First-principles data

Task: estimate the TASK result for H interstitial near the amorphous La₂O₃/amorphous SiO₂ interface (z = 3.5 Å into a-SiO₂ (z = 0 at interface 2), nearest bonded atoms 1 O at q = +1 and 1 Si at q = -1) (remark: one site in one model; not converged with the cell's size; its depth differs with its charge; the same calculation in HSE06 missed its lab check).
Answer: (+1/-1) charge transition level above the a-La₂O₃ VBM 2.65 eV